When InNiBi intermetallic (No. 216) is calculated with GGA-PBEsol (remark: without LO-TO splitting), the highest Γ-point phonon frequency is 145 cm-1.
We ran r²SCAN+SOC on Au2In3 (P-3m1) (remark: doubtful: it includes the strain energy of another functional's geometry) and found that its heat of formation is -0.23 eV/atom.